DFT results

one Xe atom on freestanding N-doped porous graphene (one C₆ ring removed, N substituting for the 6 rim atoms)
functional: transition-state theory on RPBE-D3(0) on r2SCAN+rVV10 geometries
remark: not checked against measurements; rough, by a factor of ten or more; no tunnelling
decadic logarithm of the sheet penetration rate (s⁻¹ per opening, from free gas at 1 bar, 25 °C): -36.1
decadic logarithm of the sheet penetration rate (s⁻¹ per opening, from free gas at 1 bar, 400 °C): -12.8

one Ar atom on free-standing pristine monolayer InSe
functional: transition-state theory on r2SCAN+rVV10
remark: not checked against measurements; rough, by a factor of ten or more; no tunnelling
decadic logarithm of the sheet penetration rate (s⁻¹ per opening, from free gas at 1 bar, 25 °C): -78.4
per-pore permeation prefactor as log₁₀(A/s⁻¹), from the free gas at 25 °C and 1 bar: 5.4
decadic logarithm of the sheet penetration rate (s⁻¹ per opening, from free gas at 1 bar, 400 °C): -31.5
per-pore permeation prefactor as log₁₀(A/s⁻¹), from the free gas at 400 °C and 1 bar: 5.6